| compound | symmetry | system | functional | remark | result |
|---|---|---|---|---|---|
| monoclinic HfO2 | P21/c | interstitial H next to interstitial N, net spin 1 μB at charge +3 and 0 μB at charge +2, in a metastable form at charge +2 | DD-r²SCAN | the pair isn't bound at some charges; the host also self-traps holes; such values missed their lab check | vertical emission energy if radiative (hole capture at charge +2) 0.38 eV; vertical photoionization energy (hole release from charge +3) 4.40 eV |
| loss of one H atom from adsorbed CH3CHCHC to the Ru(10-11) surface, leaving CH3CCHC* and H* | - | - | non-spin-polarized r²SCAN+rVV10//rev-vdW-DF2 | the same calculation in rev-vdW-DF2 missed its lab check; these minima needn't be the lowest | forward barrier from the local minimum just before the transition state 0.297 eV; reverse barrier from the local minimum just after the transition state 0.639 eV |
| InGaZnO4 (amorphous, low density, 5.53 g/cm³) | - | O atom (bonded to 1 In and 2 Ga; 2.72 Å from the defect) at an O vacancy holding one H (charge -1; as H on metal; the missing O was bonded to 2 In and 1 Ga; nearest metals Ga at 2.0 Å, In at 2.6 Å, In at 2.9 Å, Ga at 2.9 Å and Zn at 3.3 Å) | LAK on r²SCAN geometries | such values missed their lab check; a learned potential made the glass; metals trap two of the electrons, and in HSE06 such forms are almost never as stable as charge +1 | quadrupole coupling C_Q of ¹⁷O 4.83 MHz |
| Ta2N | P-31m | O migration by the interstitial mechanism | PBEsol on rescaled r²SCAN geometries | not checked against measurements | migration barrier for diffusion within the (001) plane (without zero-point energy) 1.44 eV; migration barrier for diffusion within the (001) plane (with zero-point energy from r2SCAN) 1.43 eV |
| (NH)_Se substitutional defect in an isolated InSe monolayer | - | - | r²SCAN+rVV10 | not checked against measurements | formation energy when neutral (from N2 gas, H2 gas and solid Se) 0.68 eV |
| the reaction Mo(CO)6* → Mo(CO)5* + CO* on Mo(110) precovered with 11.4 H per nm² | - | 1.75 nm² cell | optB88-vdW//rev-vdW-DF2 | the same calculation in rev-vdW-DF2 missed its lab check on clean surfaces' barriers | activation barrier from the adsorbed reactant 0.06 eV; energy of the transition state relative to the gas-phase reactant -3.43 eV; energy of the transition state less that on the clean surface, both relative to the gas 0.95 eV |
| bare C54-TiSi2(001) | - | surface Ti atom (bonded to 8 Si, and to O of the adsorbate; level with the adsorbate-free surface's top heavy atom; one of 2 alike) beside intact adsorbed acetylacetone (enol), coverage 0.64 per nm² | RPBE ΔSCF on r²SCAN+rVV10 geometries | its lab check passed, but had no case like this; the thin slab distorts; the surface is metastable, as it has a lower form; its calibration, in a metal, may not carry over | core-level Ti 2p3/2 binding energy (from the Fermi level, calibrated to one measured line) 454.04 eV |
| amorphous Al2O3 layer between (001)-oriented TaN electrodes | - | N atom (bonded to 6 Ta at 2.20 to 2.27 Å; 4.4 Å into the electrode from the electrode's outer plane) in a stack | LAK ΔSCF on r²SCAN geometries | atoms' shifts narrowly missed their lab check; one small model of the interface; the stack has a lower, rebuilt form | core-level N 1s binding energy (from the Fermi level, calibrated to one measured line) 397.98 eV; core-level N 1s binding-energy shift (relative to the mean line inside the electrode) 0.02 eV |
| amorphous In2O3 (a-In2O3) | - | In atom (bonded to 6 O; to 5 O without the defect; 2.95 Å from the defect) at interstitial H (charge -1; as a hydroxyl; nearest metals In at 2.7 Å, In at 2.9 Å, In at 2.9 Å, In at 3.0 Å and In at 3.2 Å) | HSE06 on r²SCAN geometries | such values missed their lab check, which had only other elements; a learned potential made the glass; the structure isn't a minimum in HSE06; it may ionize in a larger cell; metals trap two of the electrons, and in HSE06 such forms are almost never as stable as charge +1; includes a lasting rearrangement of the glass | quadrupole coupling C_Q of ¹¹⁵In -133 MHz |
| α-cristobalite SiO2(101) with single silanols (one OH per surface Si) at 4.9 per nm² | - | reaction O-TaCl4* + NH3 → O-TaCl3(NH2)* + HCl (co-reactant's ligand exchange; following O-H* + TaCl5 → O-TaCl4* + HCl; the grafted Ta is bonded to one O and one OH of the surface), 1.63 nm² cell | rev-vdW-DF2//r²SCAN+rVV10 | r2SCAN+rVV10 missed its lab check on barriers | activation barrier (from the adsorbed state) 1.48 eV; transition-state energy (relative to the separated reactants) 0.08 eV; reverse barrier (from the adsorbed products) 0.03 eV; overall barrier (largest rise from any state to a later one, desorption included) 1.81 eV |
| dimerized Si(100) (2×1) with a monolayer of H, one on each dimer atom | - | surface Si atom (bonded to 3 Si, and to Si of the adsorbate; level with the adsorbate-free surface's top heavy atom) beside the adsorbed product of the step Si-H* + Si(OEt)4 → Si-Si(OEt)3* + EtOH, coverage 0.85 per nm² | r²SCAN ΔSCF on r²SCAN+rVV10 geometries | its lab check passed, but had no case like this; the product may have lower forms | core-level Si 2p3/2 binding energy (from the vacuum level of the adsorbate-free surface, calibrated to one measured line) 103.86 eV; core-level Si 2p3/2 binding-energy shift (relative to the substrate's own line) 0.01 eV; initial-state part of the Si 2p3/2 shift (relative to the substrate's own line) -0.13 eV; final-state (screening) part of the Si 2p3/2 shift (relative to the substrate's own line) 0.14 eV |
| organosilica glass (SiCOH) with equimolar CH3 and Si (model composition Si22C22O33H66) | - | reaction Si-O + HCl → Si-Cl + H-O of one molecule with one Si-O bond, lowest found in a search over such bonds | rev-vdW-DF2 on r²SCAN+rVV10 geometries | barely checked against measurements; the glass is a bond-switching model; probably about 0.2 eV too low, to judge by coupled cluster on molecules | transition-state energy (relative to the free gas and the empty glass) 0.75 eV |
| gas-phase reaction AlF3(NMe3) → AlF3 + NMe3 | - | - | ωB97M-V//PBE0-D3(BJ) | this method missed its lab check | bond dissociation enthalpy at 298 K 191.1 kJ/mol; Gibbs energy of reaction at 298 K and 1 bar 142 kJ/mol; Gibbs energy of reaction at 500 K and 1 bar 108 kJ/mol; Gibbs energy of reaction at 700 K and 1 bar 75 kJ/mol |
| Ge(100)-(2×1) with 0.5 ML OH and 0.5 ML H (one of each on every dimer, OH all on one side of the row) | - | band of the symmetric C-H stretch of CH3 bonded to C (3 modes per cell) at the reacting site after the step O-H* + Hf(NEtMe)4 → O-Hf(NEtMe)3* + HNEtMe, 1.3 nm² cell | r²SCAN+rVV10 | the product may have lower forms | harmonic wavenumber (intensity-weighted mean) 3005 cm-1; anharmonic wavenumber (Morse estimate) 2876 cm-1; harmonic wavenumber with D in place of H 2160 cm-1 |
| ferroelectric o-phase (Pca21) Hf0.5Zr0.5O2 (111) layer between two grounded Ru (0001) contacts | - | 6 cation planes thick, ordered alloy, hcp Ru strained to fit the film, abrupt single-domain model, polarization counted from cubic fluorite, with 1/2 O added for each outermost cation at its top interface, at the top electrode | PBEsol on r²SCAN+rVV10 geometries | the same calculation in r2SCAN+rVV10 missed its lab check; includes any change in the interface's bonding | change in the electron barrier on polarization switching (pointing away from the electrode minus toward it) -0.12 eV |
| amorphous Si3N4, surface groups: 4.3 NH2/nm² + 4.3 NH/nm² | - | reaction [C4H11N]* + MoCl5 → [C4H11N]·MoCl5 at a full inhibitor layer of butylamine (bound by BuNH2 → C4H11N*; 1.7 per nm²), 1.16 nm² cell | r²SCAN+rVV10 | not checked against measurements; an unconfirmed saddle; its edge-sharing tetrahedra may be unusually reactive; one patch of a glass that a learned potential made; the slab has a lower form | transition-state energy (relative to the separated reactants) -0.97 eV; activation barrier (from the adsorbed state) 1.49 eV |
| isolated neutral Y–Ba atom pair | - | lowest electronic state found | scalar-relativistic r²SCAN | - | highest occupied orbital energy (0.35 Å apart) -4.31 eV; highest occupied orbital energy (0.4 Å apart) -3.56 eV; highest occupied orbital energy (0.45 Å apart) -3.58 eV; highest occupied orbital energy (0.5 Å apart) -3.94 eV; highest occupied orbital energy (0.6 Å apart) -3.26 eV; highest occupied orbital energy (0.7 Å apart) -2.61 eV |
| adsorbed CCH2CH2C on Ir(211) with preadsorbed O at 3.7 atoms/nm² | - | 1.09 nm² cell | rev-vdW-DF2 | - | shortest bond from adsorbate C to surface Ir 2.04 Å; longest C-C bond length within the adsorbate 1.58 Å; C-H bond length within the adsorbate 1.10 Å |
| the reaction cyclo[C(O)CCHCH2CCHCHCH2]* → cyclo[CCCH2CHCHCCH2CH]* + O* on Rh(211) | - | - | harmonic transition-state theory on r²SCAN+rVV10//rev-vdW-DF2 | the same calculation in rev-vdW-DF2 missed its lab check on barriers; the slab's lower magnetic state isn't used | log10 of the forward rate constant in s⁻¹ (200 °C) 4.7; log10 of the forward rate constant in s⁻¹ (300 °C) 6.1; log10 of the forward rate constant in s⁻¹ (400 °C) 7.1; log10 of the backward rate constant in s⁻¹ (300 °C, per site at unit coverages) 4.9 |
| ruthenium aluminide | Pm-3m | vacancy-assisted cobalt migration, on Al's site, paired with a vacancy of Al | optB86b-vdW on r²SCAN geometries | not checked against measurements; the vacancy wasn't relaxed in its final electronic state | solute-vacancy binding energy (positive if they attract) -0.01 eV |
| amorphous phase of In-Ga-Zn-O with 1:1:2 cation stoichiometry | - | O atom (bonded to 1 Ga and 2 Zn; 2.73 Å from the defect) at interstitial H (charge -1; as a hydroxyl; nearest metals Zn at 2.3 Å, Zn at 2.4 Å, In at 2.5 Å, Zn at 2.8 Å and Zn at 3.1 Å) | r²SCAN | such values missed their lab check; a learned potential made the glass; metals trap two of the electrons, and in HSE06 such forms are almost never as stable as charge +1 | quadrupole coupling C_Q of ¹⁷O -4.15 MHz; field-gradient asymmetry η 0.70 |
| loss of one H atom from adsorbed CH3N(CH3)CH2CHN(CH3)CH3 to the Co(0001) surface, leaving CH3N(CH3)CHCHN(CH3)CH3* and H* | - | - | rev-vdW-DF2 | not checked against measurements | reaction energy (each species adsorbed separately) -0.29 eV |
| a 4-atom W cluster on monolayer MoTe2 | - | lowest form found, unreacted with the surface | PBEsol | the same calculation in r2SCAN+rVV10 missed its lab check; rests on an intact structure that is metastable against reacting with the surface | energy per atom relative to the bulk metal 3.81 eV; binding energy per atom against free atoms (positive if bound) 5.33 eV; energy to split into adsorbed clusters of 2 and 2 atoms 6.28 eV |
| aqueous conversion of [Zr(OH)2(H2O)6]²⁺ (dodecahedral, singlet) to [Zr(OH)2(H2O)5]²⁺ (pentagonal bipyramidal, singlet) | - | balanced by liquid water | LC-ωPBE-D3(BJ)/SMD//B3LYP-D4 with no outer waters | not checked against measurements | standard Gibbs energy change at 25 °C -12.0 kJ/mol |
| α-alumina | R-3c | gallium substituting for aluminum neighboring an interstitial hydrogen atom, charge -1, C3 symmetry, local vibrational mode: the highest of 2, mainly a stretch of Ga-H | r²SCAN | rough, as the stretch pulls hard on its neighbours | isotope shift of the harmonic wavenumber (D in place of the defect's H) -626.8 cm-1; harmonic H/D wavenumber ratio (D in place of the defect's H) 1.399 |
| β-gallium oxide | C2/m | aluminum substituting for gallium neighboring a native oxygen interstitial, charge -1, spin 1/2, on the Ga site with 6 O at a mean 2.00 Å, about C1 symmetry, nucleus: O with 1 Al at 1.81 Å and 2 Ga at 1.88 to 1.93 Å, 2.12 Å from the atom with the most spin | HSE06 | this charge is never the stable one | net p spin on the atom (in its PAW sphere) 0.153 electrons |
| amorphous In-Ga oxide (In:Ga = 1:1) | - | In atom (bonded to 5 O at 2.08 to 2.26 Å), defect-free, quenched sample 2 | HSE06 on r²SCAN geometries | such values missed their lab check, which had only other elements; a learned potential made the glass | quadrupole coupling C_Q of ¹¹⁵In 194 MHz |
| gas-phase dissociative electron attachment e⁻ + SnH3(SMe) → SnH3⁻ + SMe | - | - | PBE0-D3(BJ)//ωB97X-D3(BJ) | not checked against measurements | thermochemical threshold energy at 0 K 1.02 eV |
| ZnO | P63mc | slip by 1/3[1-100] on (0001), in the glide set, with 2×10²⁰ free holes per cm³ | r²SCAN | - | slip vector length 1.868 Å |
| isolated neutral V–In atom pair | - | lowest electronic state found, head-on collision, by centre-of-mass energy | scalar-relativistic LDA | not checked against measurements | distance of closest approach (at 1 eV) 1.950 Å; distance of closest approach (at 3 eV) 1.843 Å; distance of closest approach (at 10 eV) 1.630 Å; distance of closest approach (at 30 eV) 1.381 Å; distance of closest approach (at 100 eV) 1.092 Å; distance of closest approach (at 300 eV) 0.833 Å |